First-principles data

r2SCAN+U gives Mn3Ti3O8 in Imm2 a formation energy from the elements of -2.7 eV per atom. GGA-PBE gives P1 Rb1 S4 Sr1 in P21 a theoretical density of 2.72 g/cm³, a decomposition energy ΔEd (compound minus competing phases) of -56 meV/atom and a cohesive energy Ec of 3.78 eV per atom. HSE06 hybrid DFT gives Li5 S4 Sb1 in R-3m a calculated minimum direct band gap of 1.90 eV. r2SCAN+rVV10 gives Cu1 Te3 Tl2 Y1 in P63/mmc a bulk modulus B of 39 GPa. r2SCAN meta-GGA gives As1 Eu1 Yb1 in R3m a largest atom-resolved magnetic moment of 6.93 Bohr magnetons, a saturation magnetisation μ_0M_s of 0.91 T, an absolute value of the spin polarization at EF of 90 % and an energy of the lowest non-ferromagnetic order relative to the ferromagnetic state of 14 meV per magnetic atom. r2SCAN meta-GGA predicts that PbNbSe2 in P-6m2 has a bulk modulus B of 64 GPa. GGA-PBE gives MgGa4 in I4/m a theoretical density of 5.31 g/cm³, a decomposition energy ΔEd (compound minus competing phases) of 27 meV/atom, a cohesive energy Ec of 2.46 eV per atom and a density of states at the Fermi energy of 0.39 per eV per atom. r2SCAN+U predicts that Cr2 F11 K4 Mg1 in P42/mmc has a theoretical density of 3.07 g/cm³.